First-principles data

Crystal; Functional; Remark; Transition level above valence band (0/-1) [eV]; Transition level below conduction band (0/-1) [eV]; Transition level relative to the vacuum level (0/-1) [eV]
Ti_Mo with adjacent adsorbed H in monolayer 2H-MoSe₂ without substrate; rev-vdW-DF2; "the same atoms are lower as another defect; such values missed their lab check"; 0.51; 0.98; -5.02